First-principles data

TaN (P-6m2, #187), freestanding [10-10]-oriented nanowire, 1.23 nm in diameter,, 56 atoms per unit cell, composition Ta28N28 by PBEsol on rescaled r²SCAN geometries (remark: not checked against measurements) => excess energy over the bulk crystal (0 K) 0.787 eV/atom, excess energy per nominal surface area (0 K) 3.63 J/m²
NiSi2 (Fm-3m, #225), substrate-free layer, 3.05 nm thick, parallel to the (110) plane, 16 monolayers by PBEsol on rescaled r²SCAN geometries (remark: not checked against measurements) => excess energy over the bulk crystal (0 K) 0.071 eV/atom, excess energy per nominal surface area (0 K) 1.33 J/m²
W (Im-3m, #229), freestanding [100]-oriented nanowire, 0.76 nm in diameter,, 9 atoms per unit cell by PBEsol on rescaled r²SCAN geometries (remark: not checked against measurements) => excess energy over the bulk crystal (0 K) 1.971 eV/atom, excess energy per nominal surface area (0 K) 3.79 J/m²
RhSi (Pnma, #62), freestanding [100]-oriented nanowire, 0.43 nm in diameter,, 6 atoms per unit cell, composition Rh3Si3 by r2SCAN (remark: not checked against measurements; partly reconstructed from the ideal cut) => excess energy over the bulk crystal (0 K) 1.623 eV/atom, excess energy per nominal surface area (0 K) 2.06 J/m²
Os (P6_3/mmc, #194), freestanding [10-10]-oriented nanowire, 0.48 nm in diameter,, 6 atoms per unit cell by PBEsol on rescaled r²SCAN geometries (remark: not checked against measurements) => excess energy over the bulk crystal (0 K) 3.141 eV/atom, excess energy per nominal surface area (0 K) 4.29 J/m²
CoSi2 (Fm-3m, #225), substrate-free layer, 1.24 nm thick, parallel to the (100) plane, 9-atomic-layer slab with two Si-terminated surfaces by r2SCAN (remark: not checked against measurements) => excess energy over the bulk crystal (0 K, surplus atoms referred to diamond Si) 0.249 eV/atom, excess energy per nominal surface area (0 K, surplus atoms referred to diamond Si) 1.98 J/m²
PtAl (P213), free-standing 1.71 nm thick (100) film, 14 atomic layers, both faces Al/Pt-terminated and cut 0.92 Å above the next Al/Pt layer by r2SCAN (remark: not checked against measurements) => excess energy over the bulk crystal (0 K) 0.164 eV/atom, excess energy per nominal surface area (0 K) 1.54 J/m²
RhAl (Pm-3m, #221), freestanding [111]-oriented nanowire, 0.96 nm in diameter,, 28 atoms per unit cell, composition Al14Rh14 by PBEsol on rescaled r²SCAN geometries (remark: not checked against measurements) => excess energy over the bulk crystal (0 K) 0.848 eV/atom, excess energy per nominal surface area (0 K) 2.47 J/m²
Ag (Fm-3m, #225), substrate-free layer, 3.08 nm thick, parallel to the (111) plane, 13 monolayers by r2SCAN (remark: not checked against measurements) => excess energy over the bulk crystal (0 K) 0.064 eV/atom, excess energy per nominal surface area (0 K) 0.91 J/m²
CoAl (Pm-3m, #221), freestanding [110]-oriented nanowire, 0.85 nm in diameter,, 20 atoms per unit cell, composition Al10Co10 by RPBE on rescaled PBEsol geometries (remark: not checked against measurements) => excess energy over the bulk crystal (0 K) 0.838 eV/atom, excess energy per nominal surface area (0 K) 2.44 J/m²
MoSi2 (I4/mmm), free-standing 0.8 nm diameter [100] nanowire, 12 atoms per repeat, as Mo4Si8 by PBEsol on rescaled r²SCAN geometries (remark: not checked against measurements) => excess energy over the bulk crystal (0 K) 1.184 eV/atom, excess energy per nominal surface area (0 K) 2.85 J/m²
Pd2Si (P-62m), free-standing 0.56 nm thick (10-10) film, 7 atomic layers, both faces Pd-terminated and cut 0.34 Å above the next Si layer by PBEsol on rescaled r²SCAN geometries (remark: not checked against measurements) => excess energy over the bulk crystal (0 K) 0.546 eV/atom, excess energy per nominal surface area (0 K) 1.76 J/m²
NiAl (Pm-3m), free-standing 1.07 nm thick (111) film, 13 atomic layers, both faces Al-terminated by PBEsol on rescaled r²SCAN geometries (remark: not checked against measurements) => excess energy over the bulk crystal (0 K, surplus atoms referred to Al metal) 0.223 eV/atom, excess energy per nominal surface area (0 K, surplus atoms referred to Al metal) 1.63 J/m²
Ir (Fm-3m), free-standing 0.92 nm diameter [111] nanowire, 31 atoms per repeat by r2SCAN (remark: not checked against measurements; magnetic here, unlike the bulk, perhaps spuriously) => excess energy over the bulk crystal (0 K) 1.315 eV/atom, excess energy per nominal surface area (0 K) 3.39 J/m²
Al3Sc (Pm-3m, #221), substrate-free layer, 3.06 nm thick, parallel to the (100) plane, 15-atomic-layer slab with two Al-terminated surfaces by r2SCAN (remark: not checked against measurements) => excess energy over the bulk crystal (0 K, surplus atoms referred to Al metal) 0.092 eV/atom, excess energy per nominal surface area (0 K, surplus atoms referred to Al metal) 1.32 J/m²
TiN (Fm-3m), free-standing 1.2 nm thick (110) film, 8 atomic layers by PBEsol on rescaled r²SCAN geometries (remark: not checked against measurements) => excess energy over the bulk crystal (0 K) 0.294 eV/atom, excess energy per nominal surface area (0 K) 3.01 J/m²